* Ti(CO3)2 (Pa-3): GLLB-SC calculated band gap in GLLB-SC 4.30 eV
* tetragonal zircon BiVO4 (I41/amd): GLLB-SC calculated band gap in GLLB-SC 3.96 eV